Simulation summary

- Si(110) covered with hydrogen except at the reacting site, band of the antisymmetric Si-H stretch of SiH2 bonded to C and Si (one mode per cell) at the reacting site before the step SiH2CH3* → SiH* + CH4(g) (at two bonded surface atoms (Si-SiH2CH3 and Si-H)), cell area 1.3 nm²: rev-vdW-DF2 harmonic wavenumber 2139 cm-1
- alpha-quartz SiO2 (space group P3221), C on Si's site next to N on O's site, charge -1, C1 symmetry, local vibrational mode: the 3rd highest of 4, in a phonon gap: PBEsol at r2SCAN's lattice (remark: its lab check passed, but had no case like this; the structure may be metastable in r2SCAN) harmonic wavenumber 957 cm-1